Calculated properties

According to PBEsol, the polar Pca2₁ phase of ZrO2 with 18.8 cat.% Sn (zero stress, single Zr26Sn6O64 SQS, single domain, axis 1 ∥ long axis, axis 3 ∥ P (fluorite reference)) (remark: not checked against measurements) has a piezoelectric constant d33,f of a clamped film (along c) of -8.14 pm/V. At the r²SCAN level, an In atom (neighbours O at 2.03, 2.03, 2.04 and 2.09 Å; nearest metal Zn at 2.91 Å; 4.6 Å from the defect) at an O vacancy (charge +1; the missing O was bonded to 2 Ga and 1 Zn; nearest metals Ga at 1.9 Å, Ga at 1.9 Å, Zn at 2.8 Å, Ga at 3.2 Å and Ga at 3.3 Å) in amorphous In-Ga-Zn oxide (In:Ga:Zn = 1:3:2) (remark: a learned potential made the glass; this form is never the stable one in HSE06) shows a net s spin on the atom (in its PAW sphere) of 0.001 electrons, a net p spin on the atom (in its PAW sphere) of 0.003 electrons and a net d spin on the atom (in its PAW sphere) of 0.001 electrons. At the r²SCAN level, tantalum(III) nitride (TaN) (P-6m2) (WC structure, under uniaxial tensile stress along [10-11]) shows a volume change (at 1% tensile strain) of 0.6 %, a volume change (at 2.5% tensile strain) of 1.4 %, a volume change (at 5% tensile strain) of 2.9 %, a volume change (at 7.5% tensile strain) of 4.4 %, a volume change (at 10% tensile strain) of 5.8 % and a volume change (at 11.7% tensile strain) of 6.6 %. At the DD-r2SCAN + one-dimensional multiphonon theory with HSE06 coupling level, the H–N complex (H_i–N_i) in monoclinic hafnium(IV) oxide (μ_tot(q = +3) = 1 μB, μ_tot(q = +2) = 0 μB, q = +2 in a metastable atomic configuration) (remark: the pair isn't bound at some charges; the host also self-traps holes; the repulsion is overstated; such values missed their lab check badly, and real capture can be far faster) shows a direct multiphonon capture cross-section at 300 K (hole capture at charge +2) of 9.2e-21 cm². At the HSE06 ΔSCF on r2SCAN geometries level, the C–N complex (C_O–N_O) in beta-gallium sesquioxide (C2/m) (charge -1, on the O site with 3 Ga at 1.84 to 1.94 Å, atom: Ga with 1 C at 1.97 Å and 5 O at 1.97 to 2.25 Å, 2.0 Å from the defect) (remark: such values missed their lab check, which had only other elements) shows a core-level Ga 2p binding-energy shift (relative to the same site in the perfect crystal) of -0.92 eV and a core-level Ga 2p binding-energy shift (relative to the mean over Ga's sites in the perfect crystal) of -0.96 eV. According to ωB97M-V//PBE0-D3(BJ), the gas-phase reaction BiH2(vinyl) → BiH + C2H4 (remark: not checked against measurements; spin-orbit coupling is treated only roughly) has a reaction enthalpy at 298 K of -24.6 kJ/mol, a Gibbs energy of reaction at 298 K and 1 bar of -60 kJ/mol, a Gibbs energy of reaction at 500 K and 1 bar of -84 kJ/mol and a Gibbs energy of reaction at 700 K and 1 bar of -107 kJ/mol. According to LAK, hydrogen on oxygen's site in a stack of monoclinic HfO2(010) sandwiched between Mo(110) electrodes (mixed Hf/Mo site (2 Hf, 2 Mo), 1.8 Å from the electrode's outermost plane at interface 1, 9.4×10¹³ cm⁻²) (remark: one site in one model; the defect moves or rebonds away from this site; not checked against measurements) has a formation energy at the electrode's Fermi level (against H2 molecules and O2 molecules) of 3.93 eV. According to r²SCAN, an O atom (bonded to 4 In; to 3 In without the defect; 3.38 Å from the defect) at an O vacancy holding one H (charge -1; as H on metal; the missing O was bonded to 3 In; nearest metals In at 1.8 Å, In at 1.9 Å, In at 2.2 Å, In at 3.5 Å and In at 3.5 Å) in am-In2O3 (remark: such values missed their lab check; a learned potential made the glass; it may ionize in a larger cell; metals trap two of the electrons, and in HSE06 such forms are almost never as stable as charge +1; the sign means little, as η is near 1) has a quadrupole coupling C_Q of ¹⁷O of -2.34 MHz and a field-gradient asymmetry η of 0.90. According to LAK on r2SCAN geometries, an O atom (neighbours Ga at 1.79 Å (which has 4 O), Zn at 1.96 Å (3 O), In at 2.14 Å (5 O); 2.43 Å from the defect) at interstitial H (charge -1; as H on metal; nearest metals Zn at 1.7 Å, In at 1.8 Å, In at 2.7 Å, Zn at 3.3 Å and In at 3.4 Å) in amorphous indium gallium zinc oxide with an atomic ratio of In:Ga:Zn = 1:3:6 (remark: such values missed their lab check; a learned potential made the glass; usually not the lowest form at this charge) has a quadrupole coupling C_Q of ¹⁷O of 4.80 MHz and a field-gradient asymmetry η of 0.64. According to ωB97M-V/SMD//B3LYP-D4 with 12 explicit outer waters, the aqueous half-reaction [SnCl2(OH)2(H2O)2] + 2 H⁺ + 2 e⁻ ⇌ [SnCl2(H2O)2] + 2 H2O (remark: the method's mean absolute error on like measurements is 0.19 V) has a standard reduction potential vs SHE of 0.12 V. At the DLPNO-CCSD(T)/CBS//B3LYP-D4 plus ωB97M-V/SMD solvation with no outer waters level, Ti(OH)4(H2O)2 + C4H6O5 = Ti(C4H3O5)(OH)(H2O)2 + 3 H2O (aqueous) (ligand, in any protonation state: L-malate) (remark: not checked against measurements, and ωB97M-V/SMD's mean absolute error on binding constants is 8.1 log units) shows a log10 of the equilibrium constant at 25 °C of 14.1. According to HSE06 on r2SCAN geometries, an O atom (bonded to 3 In; 3.43 Å from the defect) at an O vacancy holding two H (charge +2; as one H on metal and a hydroxyl; the missing O was bonded to 1 In, 1 Ga and 1 Zn; nearest metals Zn at 1.9 Å, Ga at 2.0 Å, In at 2.5 Å, Ga at 2.7 Å and Ga at 3.1 Å) in am-InGaZnO4 (remark: such values missed their lab check; a learned potential made the glass) has a quadrupole coupling C_Q of ¹⁷O of 5.06 MHz.